Calculated properties

crystal & theory & density of electronic states g(E) within roughly 0.2 eV on either side of the Fermi level [states/eV per atom] \\
\hline
L12 Cu3Pt & r2SCAN meta-GGA & 0.397 \\